ZrOTe [P4/nmm]
functional: r2SCAN+D3(BJ)
energy of formation: -2.40 eV per atom

CoSeBr [#12], freestanding sheet, 1-layer slab
functional: r2SCAN+rVV10
energy of formation: -0.48 eV per atom

La4P4SeS3 [Pmn21]
functional: GGA-PBEsol
energy of formation: -1.67 eV per atom

intermetallic BaAgZn2 [#166]
functional: rev-vdW-DF2
remark: doubtful: it includes the strain energy of another functional's geometry
energy of formation: -0.21 eV per atom